monoclinic GaAsO4 (space group C2/m, #12)
functional: r²SCAN
⟨d⟩ from the As site to its 4 NNs: 1.807 Å

monoclinic Ga6AlN2As5 (space group Cm, #8)
functional: r²SCAN
⟨d⟩ from the As site to its 4 NNs: 2.413 Å

monoclinic Ga4Al2N5As (space group Cm, #8)
functional: r²SCAN
⟨d⟩ from the As site to its 4 NNs: 2.272 Å

monoclinic SrCaAs4O8 (space group Cm, #8)
functional: r²SCAN+D3(BJ)
⟨d⟩ from the As site to its 4 NNs: 1.946 Å

monoclinic CsCrAs2S7 (space group C2, #5)
functional: HSE06
remark: not the ground state
⟨d⟩ from the As site to its 4 NNs: 2.173 Å

monoclinic B6As5Sb (space group Cm, #8)
functional: GGA-PBEsol
⟨d⟩ from the As site to its 4 NNs: 2.086 Å

BaAsTe2F (space group C2/m)
functional: r²SCAN+D3(BJ)
⟨d⟩ from the As site to its 4 NNs: 2.845 Å

SrTa2As2O11 (space group Cm)
functional: HSE06
⟨d⟩ from the As site to its 4 NNs: 1.686 Å